DFT results

compound  system  theory  activation energy (Ea) relative to the adsorbed reactant state [eV]  Ea,app (from the gas-phase reactant) [eV]  TS energy shift, covered minus clean surface, gas-referenced [eV]
reaction Mo(N(CH3)2)4* → Mo(N(CH3)2)3* + N(CH3)2* on Mo(110) precovered with 4.6 H per nm²  slab cell with a surface area of 1.75 nm²  RPBE//rev-vdW-DF2  0.17  -0.37  0.16